{"formula": "WLaBa₂O₆", "sg": "#12", "xc": "r2SCAN+U", "electrons per atom (filled shells, Ba 5p)": 5.9, "band centre from the valence band top (filled shells, Ba 5p) [eV]": -13.05, "electrons per atom (filled shells, La 5d)": 1.3, "band centre from the valence band top (filled shells, La 5d) [eV]": -4.38, "electrons per atom (filled shells, La 4f)": 0.3, "band centre from the valence band top (filled shells, La 4f) [eV]": -3.46}
{"formula": "C₈H₁₈Cl₃O₅Pr", "sg": "#2", "xc": "r2SCAN+rVV10", "electrons per atom (filled shells, Pr 5d)": 1.2, "band centre from the valence band top (filled shells, Pr 5d) [eV]": -2.18, "electrons per atom (filled shells, H 1s)": 0.7, "band centre from the valence band top (filled shells, H 1s) [eV]": -4.90, "electrons per atom (filled shells, C 2p)": 2.7, "band centre from the valence band top (filled shells, C 2p) [eV]": -5.02}
{"formula": "Rh₆Mg₂N", "sg": "#225", "xc": "DFT (r2SCAN)", "electrons per atom (filled shells, Rh 4d)": 8.3, "band centre from the Fermi level (filled shells, Rh 4d) [eV]": -2.64, "electrons per atom (filled shells, N 2p)": 3.9, "band centre from the Fermi level (filled shells, N 2p) [eV]": -7.24}
{"formula": "K3TlLa2O6", "sg": "C2/m", "xc": "DFT (r2SCAN)", "electrons per atom (filled shells, La 5d)": 1.2, "band centre from the valence band top (filled shells, La 5d) [eV]": -1.53, "electrons per atom (filled shells, La 4f)": 0.2, "band centre from the valence band top (filled shells, La 4f) [eV]": -0.60, "electrons per atom (filled shells, O 2p)": 4.9, "band centre from the valence band top (filled shells, O 2p) [eV]": -0.92}
{"formula": "PbPtF6", "sg": "R-3m", "xc": "DFT (r2SCAN)", "electrons per atom (filled shells, Pb 6s)": 1.9, "band centre from the valence band top (filled shells, Pb 6s) [eV]": -5.19, "electrons per atom (filled shells, Pb 6p)": 0.6, "band centre from the valence band top (filled shells, Pb 6p) [eV]": -4.07, "electrons per atom (filled shells, Pt 5d)": 7.4, "band centre from the valence band top (filled shells, Pt 5d) [eV]": -3.29}
{"formula": "RhHg₂KF₈", "sg": "#10", "xc": "DFT (r2SCAN)", "electrons per atom (filled shells, F 2p)": 5.6, "band centre from the valence band top (filled shells, F 2p) [eV]": -4.07}
{"formula": "Pb9As4S15", "sg": "R3m", "xc": "r2SCAN+rVV10", "electrons per atom (filled shells, S 3p)": 4.6, "band centre from the valence band top (filled shells, S 3p) [eV]": -2.37}
{"formula": "C₁₈H₁₇NO₄", "sg": "#2", "xc": "r2SCAN+rVV10", "electrons per atom (filled shells, N 2p)": 2.8, "band centre from the valence band top (filled shells, N 2p) [eV]": -6.50}
{"formula": "C12H17AlK4O18", "sg": "P-1", "xc": "r2SCAN+rVV10", "electrons per atom (filled shells, C 2p)": 2.3, "band centre from the valence band top (filled shells, C 2p) [eV]": -5.27, "electrons per atom (filled shells, O 2p)": 4.8, "band centre from the valence band top (filled shells, O 2p) [eV]": -3.26}
{"formula": "W₂FeYO₈", "sg": "#2", "xc": "r2SCAN+U", "electrons per atom (filled shells, Y 4d)": 1.1, "band centre from the valence band top (filled shells, Y 4d) [eV]": -5.61, "electrons per atom (filled shells, Fe 3d)": 6.2, "band centre from the valence band top (filled shells, Fe 3d) [eV]": -4.21, "electrons per atom (filled shells, W 5d)": 3.1, "band centre from the valence band top (filled shells, W 5d) [eV]": -6.36}
{"formula": "Sn₂PtPd₂", "sg": "#36", "xc": "DFT (r2SCAN)", "electrons per atom (filled shells, Sn 5p)": 2.6, "band centre from the Fermi level (filled shells, Sn 5p) [eV]": -3.97}
{"formula": "Pd₉TiSb₂", "sg": "#123", "xc": "DFT (r2SCAN)", "electrons per atom (filled shells, Ti 3d)": 2.6, "band centre from the Fermi level (filled shells, Ti 3d) [eV]": -2.79, "electrons per atom (filled shells, Pd 4d)": 9.3, "band centre from the Fermi level (filled shells, Pd 4d) [eV]": -3.22, "electrons per atom (filled shells, Sb 5s)": 1.6, "band centre from the Fermi level (filled shells, Sb 5s) [eV]": -10.16}
{"formula": "Fe₃CaGe₂", "sg": "#194", "xc": "DFT (r2SCAN)", "electrons per atom (filled shells, Fe 3d)": 6.8, "band centre from the Fermi level (filled shells, Fe 3d) [eV]": -2.65, "electrons per atom (filled shells, Ge 4s)": 1.6, "band centre from the Fermi level (filled shells, Ge 4s) [eV]": -9.10, "electrons per atom (filled shells, Ge 4p)": 3.5, "band centre from the Fermi level (filled shells, Ge 4p) [eV]": -3.26}
{"formula": "ditantalum pentoxide", "sg": "#5", "xc": "DFT (r2SCAN)", "electrons per atom (filled shells, Ta 5d)": 2.3, "band centre from the valence band top (filled shells, Ta 5d) [eV]": -4.15, "electrons per atom (filled shells, O 2p)": 4.8, "band centre from the valence band top (filled shells, O 2p) [eV]": -3.00}
{"formula": "VFeSr₂O₆", "sg": "#123", "xc": "r2SCAN+U", "electrons per atom (filled shells, Fe 3d)": 5.7, "band centre from the Fermi level (filled shells, Fe 3d) [eV]": -5.74, "electrons per atom (filled shells, V 3d)": 2.9, "band centre from the Fermi level (filled shells, V 3d) [eV]": -4.78, "electrons per atom (filled shells, O 2p)": 5.1, "band centre from the Fermi level (filled shells, O 2p) [eV]": -3.23}
{"formula": "Fe₃VP₆O₂₄", "sg": "#146", "xc": "r2SCAN+U", "electrons per atom (filled shells, O 2p)": 4.9, "band centre from the Fermi level (filled shells, O 2p) [eV]": -2.93}
{"formula": "Sn₂Ni₉Ge", "sg": "#123", "xc": "DFT (r2SCAN)", "electrons per atom (filled shells, Ge 4s)": 1.5, "band centre from the Fermi level (filled shells, Ge 4s) [eV]": -9.75, "electrons per atom (filled shells, Ge 4p)": 3.0, "band centre from the Fermi level (filled shells, Ge 4p) [eV]": -4.89}
{"formula": "Ta₃Sr₂KO₁₀", "sg": "#123", "xc": "DFT (r2SCAN)", "electrons per atom (filled shells, K 3p)": 6.0, "band centre from the valence band top (filled shells, K 3p) [eV]": -11.67, "electrons per atom (filled shells, Ta 5d)": 2.4, "band centre from the valence band top (filled shells, Ta 5d) [eV]": -3.44, "electrons per atom (filled shells, O 2p)": 5.0, "band centre from the valence band top (filled shells, O 2p) [eV]": -2.09}
{"formula": "Rh₃PtTe₈", "sg": "#12", "xc": "r2SCAN+rVV10", "electrons per atom (filled shells, Te 5p)": 4.1, "band centre from the Fermi level (filled shells, Te 5p) [eV]": -3.29}
{"formula": "NdCeRb₂Se₄", "sg": "#10", "xc": "r2SCAN+rVV10", "electrons per atom (filled shells, Se 4p)": 4.9, "band centre from the valence band top (filled shells, Se 4p) [eV]": -2.63}
{"formula": "D024 Pt₃Ti", "sg": "#194", "xc": "DFT (r2SCAN)", "electrons per atom (filled shells, Ti 3d)": 2.7, "band centre from the Fermi level (filled shells, Ti 3d) [eV]": -3.30, "electrons per atom (filled shells, Pt 5d)": 8.9, "band centre from the Fermi level (filled shells, Pt 5d) [eV]": -3.99}
{"formula": "X1-thulium monosilicate", "xc": "DFT (r2SCAN)", "electrons per atom (filled shells, Tm 5d)": 1.2, "band centre from the valence band top (filled shells, Tm 5d) [eV]": -2.78, "electrons per atom (filled shells, Si 3p)": 0.9, "band centre from the valence band top (filled shells, Si 3p) [eV]": -3.97, "electrons per atom (filled shells, O 2p)": 5.0, "band centre from the valence band top (filled shells, O 2p) [eV]": -2.26}
{"formula": "AuPt₂Mg₃", "sg": "#123", "xc": "DFT (r2SCAN)", "electrons per atom (filled shells, Pt 5d)": 9.4, "band centre from the Fermi level (filled shells, Pt 5d) [eV]": -3.44, "electrons per atom (filled shells, Au 5d)": 9.8, "band centre from the Fermi level (filled shells, Au 5d) [eV]": -5.10}
{"formula": "C₁₀H₁₂N₂O₁₁S₂U", "sg": "#2", "xc": "r2SCAN+rVV10", "electrons per atom (filled shells, U 5f)": 2.6, "band centre from the valence band top (filled shells, U 5f) [eV]": -1.81, "electrons per atom (filled shells, C 2p)": 2.8, "band centre from the valence band top (filled shells, C 2p) [eV]": -4.76, "electrons per atom (filled shells, O 2p)": 4.8, "band centre from the valence band top (filled shells, O 2p) [eV]": -2.70}
{"formula": "SrPtSb2", "sg": "Cmcm", "xc": "r2SCAN+rVV10", "electrons per atom (filled shells, Pt 5d)": 9.1, "band centre from the Fermi level (filled shells, Pt 5d) [eV]": -3.87, "electrons per atom (filled shells, Sb 5s)": 1.7, "band centre from the Fermi level (filled shells, Sb 5s) [eV]": -9.76, "electrons per atom (filled shells, Sb 5p)": 3.7, "band centre from the Fermi level (filled shells, Sb 5p) [eV]": -3.49}
{"formula": "C₂₄H₁₆Mo₃N₄O₉", "sg": "#5", "xc": "r2SCAN+rVV10", "electrons per atom (filled shells, N 2p)": 3.6, "band centre from the valence band top (filled shells, N 2p) [eV]": -4.37, "electrons per atom (filled shells, H 1s)": 0.7, "band centre from the valence band top (filled shells, H 1s) [eV]": -5.65, "electrons per atom (filled shells, Mo 4d)": 3.4, "band centre from the valence band top (filled shells, Mo 4d) [eV]": -4.20}
{"formula": "Zn₂CuPt₂NiTi₂", "sg": "#115", "xc": "DFT (r2SCAN)", "electrons per atom (filled shells, Ti 3d)": 3.0, "band centre from the Fermi level (filled shells, Ti 3d) [eV]": -2.50, "electrons per atom (filled shells, Ni 3d)": 8.9, "band centre from the Fermi level (filled shells, Ni 3d) [eV]": -2.27, "electrons per atom (filled shells, Pt 5d)": 9.0, "band centre from the Fermi level (filled shells, Pt 5d) [eV]": -4.19}
{"formula": "GaInPt", "sg": "#62", "xc": "DFT (r2SCAN)", "electrons per atom (filled shells, Ga 4s)": 1.2, "band centre from the Fermi level (filled shells, Ga 4s) [eV]": -6.53, "electrons per atom (filled shells, Ga 4p)": 2.0, "band centre from the Fermi level (filled shells, Ga 4p) [eV]": -3.73}
{"formula": "SnRh₃La₂Ge₄", "sg": "#115", "xc": "DFT (r2SCAN)", "electrons per atom (filled shells, La 5d)": 2.2, "band centre from the Fermi level (filled shells, La 5d) [eV]": -2.56, "electrons per atom (filled shells, La 4f)": 0.2, "band centre from the Fermi level (filled shells, La 4f) [eV]": -1.76, "electrons per atom (filled shells, Rh 4d)": 8.4, "band centre from the Fermi level (filled shells, Rh 4d) [eV]": -2.49}
{"formula": "Sc₄C₂TeSe", "sg": "#187", "xc": "DFT (r2SCAN)", "electrons per atom (filled shells, Te 5p)": 4.6, "band centre from the Fermi level (filled shells, Te 5p) [eV]": -3.46, "electrons per atom (filled shells, Se 4p)": 4.8, "band centre from the Fermi level (filled shells, Se 4p) [eV]": -3.97}
{"formula": "C3H7CoNO7", "sg": "P212121", "xc": "r2SCAN+U+rVV10", "electrons per atom (filled shells, C 2p)": 1.9, "band centre from the valence band top (filled shells, C 2p) [eV]": -6.57, "electrons per atom (filled shells, O 2p)": 4.7, "band centre from the valence band top (filled shells, O 2p) [eV]": -3.92}
{"formula": "Ni₂La₃Si₇", "sg": "#65", "xc": "DFT (r2SCAN)", "electrons per atom (filled shells, Si 3p)": 2.7, "band centre from the Fermi level (filled shells, Si 3p) [eV]": -3.24}